trigonal aluminum antimonate in P3121, no. 152 was studied in hybrid DFT (HSE06), where its computed minimum vertical band gap equals 4.487 eV.

Within GW (G0W0@PBE), zinc-blende GaP in F-43m (-1% biaxial strain in the (110) plane) is found to have a computed minimum vertical band gap of 2.857 eV. Measurements on unstrained GaP (zincblende, F-43m) find a smallest direct gap of 2.8 eV (Γ15v to Γ1c).

Within HSE06@PBE, cubic Rb4Se4Zr in P-43m, no. 215 ((110) in-plane biaxial strain of +1%) is found to have a computed minimum vertical band gap of 3.583 eV.

tetragonal SSeZn2 in P-4m2, no. 115 was studied in DFT (LDA), where its computed minimum vertical band gap equals 1.611 eV.

hexagonal actinium nitride in P63mc, no. 186 ((0001) in-plane biaxial strain of -0.75%) was studied in TPSS (remark: doubtful: the gap is so narrow that the bands may be crossed or inverted), where its computed minimum vertical band gap equals 0.721 eV.

rhombohedral BiCl12Cs4Ta in R-3m, no. 166 ((0001) in-plane biaxial strain of +0.5%) was studied in PBE0@PBE, where its computed minimum vertical band gap equals 3.109 eV.

orthorhombic Ag2MgS4Si in Pmn21, no. 31 was studied in PBE0, where its computed minimum vertical band gap equals 3.466 eV.

trigonal Al4SSeTe2 in P3m1, no. 156 was studied in PBE+D3(BJ), where its computed minimum vertical band gap equals 1.314 eV.

wurtzite AlSb in P63mc was studied in DFT (LDA), where its computed minimum vertical band gap equals 1.009 eV. As measured, AlSb (cubic) has a smallest direct gap of 2.3 eV (4.2 K, at the Γ point).

Within r2SCAN0, AgScO2 in I41/amd is found to have a computed minimum vertical band gap of 4.706 eV.

Within DFT (PBEsol), KYS2 in R-3m is found to have a computed minimum vertical band gap of 2.935 eV.

trigonal AlInN2 in P3m1, no. 156 was studied in hybrid DFT (HSE06), where its computed minimum vertical band gap equals 1.240 eV. Measurements on Al0.5In0.5N (alloy, wurtzite, P63mc) find an optical gap of 2.56 eV (film, sputtered on sapphire, degenerate n-type 10^20-10^21 cm-3, Burstein-Moss shifted).

Within PBEsol+SOC, a sheet of HfS2Se2Ti (ε_xx = +2.4%, other strain components zero, x ∥ shortest lattice vector) (remark: doubtful: the gap is so narrow that the bands may be crossed or inverted) is found to have a computed minimum vertical band gap of 0.105 eV.

orthorhombic Al2GaSb3 in Imm2, no. 44 (uniaxial strain ε = +1.5% along [010]) was studied in HSE06@PBE, where its computed minimum vertical band gap equals 1.496 eV.

Within DFT (PBE), MgCdSSe in R3m (on the lattice of MgPbSSe) is found to have a computed minimum vertical band gap of 0.699 eV.

Within PBE+D3(BJ), hexagonal MoO4W in P-6m2, no. 187 is found to have a computed minimum vertical band gap of 1.280 eV.